DFT results

| compound | space group | functional | remark | magnetic moment per atom [μB/atom] |
|---|---|---|---|---|
| SrCa | Fd-3m | r²SCAN | - | 0.00 |
| cubic MnPtAs | F4̄3m | r²SCAN | - | 1.37 |
| NpCoB4 | I4/mmm | r²SCAN | the magnetic order is undecided | 0.62 |
| tetragonal K₃AsO₄ | I4̄2m | HSE06 | - | 0.00 |
| Fe6ZnGe6 | P6/mmm | r²SCAN | - | 0.00 |
| MoB3 | R-3m | r²SCAN | - | 0.00 |
| tetragonal SrNiSi₃ | I4mm | GGA-PBE | - | 0.00 |
| LiNbVO3 | P63mc | r²SCAN | - | 0.00 |
| tetragonal Cs₂PbCl₂F₄ | I4/mmm | r2SCAN+rVV10 | - | 0.00 |
| tetragonal SiO₂ | I4̄2d | r²SCAN | - | 0.00 |
| tetragonal NiPd₂Hg | P4/mmm | r²SCAN | - | 0.00 |
| orthorhombic ThNiSi₂ | Cmcm | BEEF-vdW | - | 0.00 |
| tetragonal HfTa₄As₄ | I4/m | r²SCAN | - | 0.00 |
| orthorhombic Pb₂GeSiO₆ | Pmn2₁ | r²SCAN | - | 0.00 |
| LiGa2SbO6 | P1 | r2SCAN+U | - | 0.00 |
| triclinic Fe₅Rh₃O₁₂ | P1 | r²SCAN | - | 0.25 |
| orthorhombic AuTe₂Br | Cmcm | r2SCAN+D4 | - | 0.00 |
| hexagonal FeI₃ | P6₃/mcm | r2SCAN+rVV10 | - | 0.00 |
| cubic Pt₃In₇ | Im3̄m | r²SCAN | - | 0.00 |
| hexagonal LiCuO₂ | P6₃mc | r²SCAN | - | 0.00 |
| monoclinic Th₂HfTe₇ | P2₁/m | r2SCAN+rVV10 | - | 0.00 |
| monoclinic LiBH₄ | Cc | r²SCAN | - | 0.00 |
| cubic RbPaSe₃ | Pm3̄m | GGA-PBEsol | - | 0.00 |
| monoclinic Li₂NiRhO₄ | P2/m | r²SCAN | - | 0.12 |